| crystal | space group | system | method | result |
|---|---|---|---|---|
| Mg2CdZnO4 | I-42m | +0.8% biaxial strain in the (001) plane | DFT (PBEsol) | strain-induced change in total energy 0.378 meV per atom; mean biaxial stress (tension positive) 0.582 GPa |
| Ag2ScBO4 | I-4 | - | CAM-B3LYP | calculated band gap 5.56 eV |
| SrCaZnN2 | I4mm | - | MS1 | harmonic average of the effective mass of holes over crystal directions 0.805 m_0 |
| Mg2Pb3 | R-3m | +2.4% shear strain between [0001] and [11-20] | rMS-RPBEl | calculated band gap 0.00 eV |